- K3Ge(OH)S3·H2O [No. 2]: r2SCAN average Bader volume per K atom 21.7 Å3, average Bader volume per Ge atom 11.8 Å3, average Bader volume per O atom 19.6 Å3, average Bader volume per H atom 2.3 Å3, average Bader volume per S atom 36.3 Å3
- Ba3FeSn2O9 [No. 164]: r²SCAN+U average Bader volume per Ba atom 21.1 Å3, average Bader volume per Fe atom 7.2 Å3, average Bader volume per Sn atom 9.6 Å3, average Bader volume per O atom 12.7 Å3
- BaLaBi2Se6 [P21/c]: r²SCAN+rVV10 average Bader volume per Ba atom 27.2 Å3, average Bader volume per La atom 21.3 Å3, average Bader volume per Bi atom 24.4 Å3, average Bader volume per Se atom 31.5 Å3
- Zr3Rh4Ge2Si2 [No. 71]: r2SCAN average Bader volume per Zr atom 13.8 Å3, average Bader volume per Rh atom 17.9 Å3, average Bader volume per Ge atom 19.3 Å3, average Bader volume per Si atom 12.1 Å3
- Sr3ZnIn [No. 63]: r2SCAN average Bader volume per Sr atom 27.0 Å3, average Bader volume per Zn atom 45.6 Å3, average Bader volume per In atom 55.0 Å3
- Ca4AgIn12 [No. 229]: r2SCAN average Bader volume per Ca atom 15.3 Å3, average Bader volume per Ag atom 23.4 Å3, average Bader volume per In atom 29.4 Å3
- Zr5PdZn4 [No. 123]: r2SCAN average Bader volume per Zr atom 16.4 Å3, average Bader volume per Pd atom 22.7 Å3, average Bader volume per Zn atom 19.8 Å3
- Tl2GdP2S7 [No. 12]: r²SCAN+rVV10 average Bader volume per Tl atom 31.7 Å3, average Bader volume per Gd atom 16.9 Å3, average Bader volume per P atom 9.9 Å3, average Bader volume per S atom 28.2 Å3
- Nb6Mo5Cu [No. 71]: r2SCAN average Bader volume per Nb atom 15.1 Å3, average Bader volume per Mo atom 18.3 Å3, average Bader volume per Cu atom 15.1 Å3
- AgVOF4 [P21/c]: r2SCAN average Bader volume per Ag atom 17.8 Å3, average Bader volume per V atom 6.4 Å3, average Bader volume per O atom 14.5 Å3, average Bader volume per F atom 13.1 Å3
- C14H10N4O3 [No. 2]: r²SCAN+rVV10 average Bader volume per C atom 9.8 Å3, average Bader volume per H atom 5.5 Å3, average Bader volume per O atom 16.5 Å3, average Bader volume per N atom 11.6 Å3
- SrZrO3 [No. 62]: r2SCAN average Bader volume per Sr atom 16.4 Å3, average Bader volume per Zr atom 9.9 Å3, average Bader volume per O atom 14.4 Å3
- NaLiHfTe3 [No. 11]: r²SCAN+rVV10 average Bader volume per Na atom 10.8 Å3, average Bader volume per Li atom 3.7 Å3, average Bader volume per Hf atom 15.2 Å3, average Bader volume per Te atom 46.1 Å3
- Ba4AuI2Cl [P2/m]: r²SCAN+rVV10 average Bader volume per Ba atom 31.5 Å3, average Bader volume per Au atom 49.4 Å3, average Bader volume per I atom 51.7 Å3, average Bader volume per Cl atom 33.1 Å3
- LiPaAsN [No. 129]: r2SCAN average Bader volume per Li atom 3.5 Å3, average Bader volume per Pa atom 18.1 Å3, average Bader volume per As atom 33.5 Å3, average Bader volume per N atom 11.2 Å3
- Cu6FeGeS8 [F-43m]: r2SCAN average Bader volume per Cu atom 13.0 Å3, average Bader volume per Fe atom 11.7 Å3, average Bader volume per Ge atom 13.2 Å3, average Bader volume per S atom 22.7 Å3